DFT results

We ran r²SCAN+rVV10 on a cubic Ir(100)/cubic ScS(100) stack and found that its separation work is 3.61 J/m^2, its shortest nearest-neighbour distance across the interface is 2.88 Å and its Φ(Ir) − Φ(ScS) is 3.03 eV.

We ran r²SCAN+rVV10 on P63mc ZnO(10-10) on C2/c LaNbO4(110), fit 2 and found that its separation work is 1.30 J/m^2, its shortest nearest-neighbour distance across the interface is 1.96 Å and its interface dipole potential is 1.75 eV.